orthorhombic PtRh4 (Immm, orthorhombic); r2SCAN; width of hyperbolic range 0.00 eV; mean interband ε2 from 800 to 2500 nm 61